Computed values

GLLB-SC predicts that monoclinic TaBiBa2O6 has an average electron effective mass of 0.59 m_0. GGA-PBEsol predicts that the yttrium zirconium oxide Y3ZrO (space group Pm-3m, cubic) has a Poisson's ratio (Hill) of 0.294. HISS predicts that the manganese vanadium aluminum sulfide Mn2V3AlS8 (space group R-3m, rhombohedral) (cell parameters taken from Mn2Cr3AlS8) has a calculated Eg of 2.15 eV. WC predicts that LiAlS2 (space group R-3m) (remark: doubtful: it includes the strain energy of another functional's geometry) has a formation energy from the elements of -1.16 eV/atom. GGA-PBEsol predicts that the V-W-Mo-Mn compound VWMoMn (space group P4_2/mmc, tetragonal) (+1% strain applied along the [001] axis) has a V/N of 13.7 Å3/atom. r²SCAN gives Ca2IrNi3P4 (space group P-4m2) an a of 3.968 angstrom, a c-axis lattice parameter of 9.335 angstrom, a ρ_calc of 6.465 g/cm3, a ⟨dNN⟩ of 2.433 angstrom, a shortest P nearest-neighbour distance of 2.265 angstrom and a maximum distance from P to its first-shell neighbors of 2.374 angstrom. HSE predicts that Cd3SbI3 (space group Pm, monoclinic) has a calculated Eg^dir of 1.521 eV. WC gives the V-Pt-Zn compound V2Pt3Zn (space group P4/mmm, tetragonal) (remark: doubtful: it includes the strain energy of another functional's geometry) a formation energy from the elements of -0.60 eV/atom. LDA predicts that LaZn2GeC (space group Cmcm) (+0.8% biaxial strain in the (001) plane) has an electronic density of states near the Fermi level (within about 0.2 eV) of 0.417 states/eV per atom. MACE-MPA-0 (machine-learned potential) gives the gold silver germanide Au4Ag4Ge (space group I4/mmm, tetragonal) a frequency of the lowest Γ-point optical mode (negative values denote imaginary frequencies) of 44.35 cm⁻¹. HSE predicts that TiTa2Ge3C6 (space group P3m1, trigonal) has an electronic density of states near the Fermi level (within about 0.4 eV) of 0.240 states/eV per atom. PET-OMat-S (machine-learned potential) gives PtNi7 (space group P-6m2) a stiffness matrix element C44 of 51.67 GPa, a Poisson's ratio (Hill) of 0.339, a polycrystalline longitudinal sound velocity of 5.264 km/s, a S-wave velocity of the polycrystalline material of 2.600 km/s and a θD from the mean sound velocity of 384.7 K. PET-OMat-S (machine-learned potential) predicts that the Ti-Ir-Ga compound TiIr2Ga (space group Fm-3m, cubic) has a V/N of 14.7 Å3/atom. HSE gives TiHf5NiPt (space group Pmm2) a calculated Eg of 0.00 eV. r²SCAN gives the Ba-Ni compound BaNi3 (space group R-3m, rhombohedral) ((0001) plane strained biaxially by -3%) an electronic density of states near the Fermi level (within about 0.2 eV) of 0.794 states/eV per atom, a ⟨vF⟩ of 3.179 10⁵ m/s, a strain energy per atom of 29.10 meV atom⁻¹ and an average in-plane normal stress (+ tensile, − compressive) of -8.323 GPa. r2SCAN+SOC predicts that ScB2N3 (space group P6_3/m, hexagonal) (remark: doubtful: it includes the strain energy of another functional's geometry) has a formation energy from the elements of -1.18 eV/atom. LDA predicts that SrSiS3 (space group Pm-3m, cubic) has an electronic density of states near the Fermi level (within about 0.2 eV) of 0.371 states/eV per atom. HSE predicts that Mg3NbIr4 (space group I4/mmm) (remark: doubtful: it includes the strain energy of another functional's geometry) has a relative energy vs. P4/mmm ordering of 24.32 meV atom⁻¹. GGA-PBEsol predicts that A15 niobium-tin ((110) plane strained biaxially by -3%) has a strain energy per atom of 21.63 meV atom⁻¹ and an average in-plane normal stress (+ tensile, − compressive) of -8.150 GPa. r²SCAN gives InGaCdO4 (space group R3m) a ρ_calc of 6.728 g/cm3, a ⟨dNN⟩ of 2.036 angstrom, an a of 3.375 angstrom, a c-axis lattice parameter of 27.09 angstrom and a ⟨d⟩ from the Cd site to its 4 NNs of 2.157 angstrom. r2SCAN+D3(BJ) predicts that Ga3Au3Se4Te2 (space group Cm, monoclinic) (cell parameters taken from In3Ga3Se4Te2) has a ⟨dNN⟩ of 2.479 angstrom and a ⟨d⟩ from the Au site to its 4 NNs of 2.765 angstrom. MS0 predicts that the strontium bismuth tantalum oxide Sr2BiTaO6 (space group Fm-3m, cubic) has a V/N of 15.5 Å3/atom. r²SCAN predicts that the silver lithium iridium hydride AgLi2IrH6 (space group P-3m1, trigonal) has a V/N of 10.6 Å3/atom. r²SCAN predicts that Cr2W4NbZrN4 (space group I4mm, tetragonal) (+1.2% strain applied along the [001] axis) has an electronic density of states near the Fermi level (within about 0.4 eV) of 0.349 states/eV per atom and a uniaxial stress (tension positive) of 4.995 GPa.